[r2SCAN meta-GGA] Pd7PtSn [Fmm2]: mean Pt–neighbor distance (12 nearest neighbors) = 2.797 angstrom